First-principles data

r2SCAN+rVV10 predicts that BaAg2SbCl8 [P-1] has a V/N of 27.8 Å³ per atom.
r2SCAN gives Gd$_4$B$_4$O$_{11}$F$_2$ [C2/c] a Bader partial charge averaged over Gd sites of 2.26 e, a Bader partial charge averaged over B sites of 2.42 e, a Bader partial charge averaged over O sites of -1.55 e and a Bader partial charge averaged over F sites of -0.83 e.
r2SCAN+rVV10 gives C$_{24}$H$_{24}$N$_4$O$_4$Si [P-1] a mean N Bader volume of 14.2 Å³, a mean H Bader volume of 6.6 Å³, a mean Si Bader volume of 2.7 Å³, a mean C Bader volume of 10.1 Å³ and a mean O Bader volume of 16.3 Å³.
r2SCAN gives TlErMo$_2$O$_8$ [P-3m1] a conduction-band effective mass parallel to the ab plane of 1.2 mₑ and a m$_e$*[001] of 38 mₑ.